First-principles data

At the r2SCAN meta-GGA level, SrNi2Ir in R3m shows a resistivity times mean free path along worst axis of 139 ×10⁻¹⁶ Ω m² and a spin polarisation of current of 90 %.
According to r2SCAN meta-GGA, SrCaZn2 in P4/mmm has a reflectance (450 nm) of 61 %, a reflectance (550 nm) of 61 %, a reflectance (633 nm) of 55 % and a reflectance (650 nm) of 53 %.